DFT results

When Nb substituting for Ni in Ba3NiO4 (R-3c) (1 in 4) is calculated with PBEsol, the net spin moment of the cell is 5 μB and the largest spin moment on one atom is 1.128 μB.
When CoLaSrH₆ (F-43m) is calculated with PBEsol, the density of states within about 0.2 eV of the Fermi level is 0.386 states/eV per atom, the spin polarisation near the Fermi level is 30.98 %, the shear modulus (Hill average) is 30.60 GPa, the Young's modulus (Hill average) is 79.72 GPa, the elastic constant C11 is 118.8 GPa and the elastic constant C12 is 41.64 GPa.